First-principles data

1. Ca2PdPtSn4 (100) surface in Amm2, Sn-terminated, with CaPt beneath and, on the other side, Sn-terminated, with CaPd beneath: r2SCAN mean surface energy 0.77 J/m², mean tensile surface stress averaged over directions 1.6 N/m